Calculated properties

1. Ti6Nb2Pd3Pt (I4mm): optB88-vdW (remark: doubtful: it includes the strain energy of another functional's geometry) formation energy from the elements -0.45 eV per atom
2. RbKS5 (Cm), under an applied pressure of 3 GPa: GGA-PBEsol lowest zone-center optical phonon frequency (negative if imaginary) 58.47 cm-1